Calculated properties

tetragonal Li2MgZn2Sn2S8 [P-4]; DFT (r2SCAN); enthalpy of formation -0.98 eV atom⁻¹
alpha-Bi2O2(SeO3) [Aem2]; r2SCAN+rVV10; exfoliation energy 29.9 meV/Å^2
maleevite (BaSi2B2O8); hybrid DFT (HSE06); calculated E_g 7.52 eV
rhombohedral molybdenum diboride(10-11) slab [R-3m]; DFT (r2SCAN); surface energy γ 2.55 J/m^2
monoclinic LiZr2Sn3TaO13 [P21], point defect H_i; r2SCAN, against HSE06's band edges; donor ionization energy 0.75 eV; trap depth of the deepest defect level, relative to the nearest band edge 0.75 eV; E_f(H_i⁺) at the VBM referenced to H2(g) -2.83 eV
ScAsTe [P213]; DFT (r2SCAN); enthalpy of formation -0.96 eV atom⁻¹
pyrochlore Pb2Ir2O7(211) slab; DFT (r2SCAN) (remark: may be polar); surface energy γ 1.40 J/m^2
tetragonal RbNaSr3Ir8Si8 [I4mm]; r2SCAN+rVV10; ρ_calc 8.81 g cm⁻³; E_coh 5.90 eV atom⁻¹; DOS at E_F 0.296 per eV per atom
tetragonal stannous sulfate [I41/amd]; hybrid DFT (HSE06); total magnetic moment per atom 0.00 Bohr magnetons per atom
orthorhombic BaInI3 [Pnma]; DFT (r2SCAN); compression modulus 13 GPa
orthorhombic PbF3 [Pmn21]; HSE06+D3; total magnetic moment per atom 0.00 Bohr magnetons per atom
tetragonal AgCuI2(112) slab [I-42d]; r2SCAN+rVV10; surface energy γ 0.24 J/m^2